Within HSE06 hybrid DFT, CsBa2Br3Cl2 (P21/c) is found to have a calculated Eg^dir of 5.91 eV.

Within HSE06 hybrid DFT, SrAcI5 (P2/m) is found to have a calculated Eg^dir of 3.20 eV.

Within HSE06 hybrid DFT, Bi2ZrO4Cl2 (I4/mmm) is found to have a calculated Eg^dir of 4.25 eV.

tetragonal LaYO₂Br₂ (P4mm) was studied in r2SCAN meta-GGA, where its calculated Eg^dir equals 4.40 eV.